Simulation summary

| compound | space group | system | method | remark | result |
|---|---|---|---|---|---|
| monoclinic BaBiO₃ | #12 | - | GGA-PBEsol | - | ΔE_f -1.90 eV/atom |
| Cs₂NiBr₅ | #107 | - | GGA-PBEsol | doubtful: the gap is so narrow that the bands may be inverted | electron effective mass 1.27 m_e |
| VTiSiGe3 | C2 | - | SCAN | doubtful: it includes the strain energy of another functional's geometry | ΔE_f -0.34 eV/atom |
| CdNbPd₂ | #123 | - | BEEF-vdW | - | lowest zone-centre optic mode frequency (negative when imaginary) 88.40 cm⁻¹ |
| Pt₂CuGa | #65 | - | rev-vdW-DF2 | - | volume per atom 14.3 A^3/atom |
| AlSiS | #166 | +0.75% biaxial strain parallel to (0001) | HSE06+D3(BJ) | - | calculated E_g^dir 2.249 eV |
| Cu₂ZnZrSe₄ | #121 | - | HSE12 | - | calculated E_g^dir 2.152 eV |
| CdZn₂In₂O₆ | #160 | - | GGA-PBEsol | - | second-order elastic constant C13 92.79 GPa; second-order elastic constant C33 204.8 GPa; second-order elastic constant C44 30.95 GPa; VRH Poisson's ratio 0.379; v_L (polycrystal) 5.395 km s⁻¹; isotropic aggregate V_S 2.384 km s⁻¹ |